Computed values

Q: What does G0W0 with spin-orbit coupling give for CsSiBr3 (space group R3m)?
A: The computed electronic band gap is 2.15 eV.

Task: estimate the DFT-HSE06 result for RaPbF$_4$ (space group #8).
Answer: volume 19.9 A^3/atom

Q: What does DFT-PBEsol give for Ca$_8$Si$_{19}$O$_{40}$F$_{12}$ (space group #1)?
A: The magnetization M is 0.00 μB/atom.

Q: What does time-dependent r2SCAN give for ordered Ge$_{0.5}$Si$_{0.5}$O$_2$ (space group #109)?
A: The energy loss at the strongest EEL peak by time-dependent density functional theory is 27.3 eV.

Q: What does DFT-r2SCAN give for Na$_2$PbSeBr$_2$ (space group #139)?
A: The VB1–VB2 splitting at the VBM is 1.24 eV, the minimum energy separation to the next conduction band for states near the CBM is 0.60 eV, the minimum VB1–VB2 splitting over states near the VBM is 1.17 eV and the larger of mean m$_e$* and mean m$_h$* at the r²SCAN level is 0.19 m0.

Task: estimate the an optimally tuned hybrid (PBE-based) result for beta-tellurium trioxide.
Answer: tuned short-range exact-exchange admixture 24.5 % and spread of the Wannier function used for tuning 0.82 Å²

Q: What does DFT-r2SCAN give for NiAs-type nickel polonide?
A: The plasma energy ħω_p (r2SCAN) is 6.29 eV, the r2SCAN resistivity of a square wire of width 8 nm at room temperature is 22.2 uOhm cm, the ρ$_{ph}$(77 K) from Ziman's formula with r2SCAN is 2.52 uOhm cm, the temperature coefficient of the phonon-limited resistivity at room temperature in r2SCAN is 0.35 % per K, the Drude mean free time of electrons at room temperature from the r2SCAN functional is 9.7 fs and the ρ$_{max}$/ρ$_{min}$ over crystal directions is 1.16.

Task: estimate the DFT-HSE06 result for NaH (space group Fm-3m).
Answer: computed smallest valence-to-conduction band separation at the same k-point 5.81 eV

Task: estimate the DFT-r2SCAN result for LiMgRhPd (space group #156).
Answer: magnetization M 0.00 μB/atom

Q: What does DFT-HSE06 give for CH5B5 (space group P-1)?
A: The computed electronic band gap is 6.88 eV.

Task: estimate the DFT-PBEsol result for divanadium pentasulfide (V$_2$S$_5$) (space group #12).
Answer: volume 17.6 A^3/atom

Q: What does DFT-r2SCAN give for Bi$_2$InGaO$_6$ (space group #146)?
A: The D$_{calc}$ is 8.72 g/cm3, the formation energy with respect to competing phases is 55 meV/atom and the E$_{coh}$ per atom is 4.26 eV atom⁻¹.

Q: What does r2SCAN+rVV10 give for BaCuSeF (space group P4/nmm)?
A: The magnetization M is 0.00 μB/atom.

Q: What does DFT-r2SCAN give for BaGa$_2$SiSe$_6$ (space group #1)?
A: The ε(0) is 13.3.

Q: What does r2SCAN+rVV10 give for Pb$_5$Bi$_2$O$_4$F$_8$ (space group #44)?
A: The computed smallest valence-to-conduction band separation at the same k-point is 1.90 eV.

Q: What does r2SCAN+rVV10 give for Ra2SrBr6 (space group I4/mmm)?
A: The frequency of the lowest-lying optical mode is 30 cm^-1 and the maximum vibrational wavenumber is 150 cm^-1.